Calculations on a neutral selenium-on-tellurium antisite defect (Se_Te) (site 5 of 6) in Zn₇MgSe₂Te₆ (space group P1, triclinic) (32-atom cell) with HISS yield a calculated widest gap near the Fermi level of 2.390 eV and a calculated gap between filled and empty levels of 2.390 eV.
Calculations on the (100) surface of VO2 (space group P-1) (4.6 Å film) with HSE yield an electron affinity of 3.72 eV.
Calculations on the (010) facet of TiHfSi (space group Pnma, orthorhombic) (9.1 Å film) with r²SCAN+SOC yield a density of states within about 0.2 eV of the Fermi level of 0.896 states/eV per atom.
Calculations on Fe₄As₄SbP₃ (space group Cm, monoclinic) with r²SCAN yield a density of 6.976 g/cm³, a mean distance to the nearest neighbour of 2.303 Å, a lattice constant a of 10.40 Å, a lattice constant b of 5.699 Å, a lattice constant c of 7.855 Å and a β of the conventional cell of 131.0 °.
With r²SCAN, we obtain for a calcium-for-barium substitution (Ca_Ba) in Bi₃TiBa (space group P6₃/mmc, hexagonal) (1 in 6) a lattice constant a of 7.584 Å, a lattice constant c of 6.352 Å, a mean distance from the doped site to its 12 nearest neighbours of 3.720 Å and a change in volume per atom of -1.252 %.
With r²SCAN, we obtain for PdRb₂O₂ (space group Cmc2₁, orthorhombic) a formation energy of -1.11 eV per atom.
Calculations on the (112̄0) facet of WCrN₂ (space group R3m, rhombohedral) (7.1 Å film) with HSE (remark: not the ground state; doubtful: it includes the strain energy of another functional's geometry) yield a surface energy of 1.98 J/m².
Calculations on Au₂CoSc₃ (space group P4/mmm, tetragonal) with mBEEF yield a density of states within about 0.4 eV of the Fermi level of 0.586 states/eV per atom, a spin polarisation near the Fermi level of 3.45 % and a largest spin moment on one atom of 1.455 μB.
Calculations on the (10-10) surface of TaMo5 (space group P-3m1) (15.5 Å film) with r²SCAN+D3(BJ)-ATM+SOC yield a calculated band gap of 0.00 eV.
Calculations on MnNiGe (space group Pnma) with r²SCAN yield a volume of 13.2 Å³ per atom.
Calculations on Sc₄Y₃N₇ (space group I4mm, tetragonal) with GGA-PBEsol yield a bulk modulus of 186 GPa.
Calculations on Sr2GeS4 (space group Fddd) with r²SCAN yield a volume of 28.0 Å³ per atom.
Calculations on the (110) facet of FeB-type zirconium monogermanide (6.8 Å film) with HSE (remark: doubtful: it includes the strain energy of another functional's geometry) yield a surface energy of 1.60 J/m².
With mBEEF, we obtain for a neutral iridium-site vacancy (V_Ir) in Ir₄Mg₂SrSi₄ (space group I4̄2m, tetragonal) (33-atom cell, from the pure elements) (remark: doubtful: it includes the strain energy of another functional's geometry) a formation energy of 2.55 eV.
With HSE, we obtain for a neutral indium-site vacancy (V_In) (4-fold site) in Ga₄In₇Sr₃ (space group P1̄, triclinic) (28-atom cell, from the pure elements) (remark: doubtful: it includes the strain energy of another functional's geometry) a formation energy of 0.57 eV.
With r²SCAN+rVV10, we obtain for a neutral F vacancy (site 3 of 3) in CrF5 (space group C2/c) (36-atom cell) a net spin moment of the cell of 7 μB and a largest spin moment on one atom of 1.553 μB.